Zn(N(CH3)2)(C2H5) adsorbed on Mo(110) / RPBE//rev-vdW-DF2 (remark: the same calculation in rev-vdW-DF2 missed its lab check on binding energies) / harmonic free energy of adsorption at 10 Pa (200 °C): -0.04 eV / harmonic free energy of adsorption at 10 Pa (300 °C): 0.23 eV / harmonic free energy of adsorption at 10 Pa (400 °C): 0.50 eV